Simulation summary

GaS, freestanding sheet, using the GaSe cell parameters by PBE => calculated minimum vertical band gap 1.455 eV
ordered GaSe0.5S0.5 (P3m1, no. 156), +2% [1-100] uniaxial strain, lateral dimensions fixed by HSE06@PBE => calculated minimum vertical band gap 1.665 eV
LiBr (P63/mmc, no. 194) by GW (G0W0@PBE) => calculated minimum vertical band gap 7.025 eV [experiment: LiBr (NaCl structure, Fm-3m): band gap = 7.6 eV]
TiO2 (P42/nmc, no. 137) by r²SCAN => calculated minimum vertical band gap 2.932 eV [experiment: TiO2 (anatase, I41/amd): smallest direct gap = 3.5 eV]
K2SnCl6 (Fm-3m), +2.4% uniaxial strain along [110] by GW (G0W0@PBE) => calculated minimum vertical band gap 4.664 eV
ZrWO5 (I4mm, no. 107) by HSE06@PBE => calculated minimum vertical band gap 3.169 eV
ordered Sn0.75Ge0.25O2 (C2/m, no. 12), (001) plane strained biaxially by -3% by HSE06@PBE => calculated minimum vertical band gap 3.159 eV
BiNbS2Se2, freestanding sheet, +3% equibiaxial in-plane strain by HSE06@PBE => calculated minimum vertical band gap 1.320 eV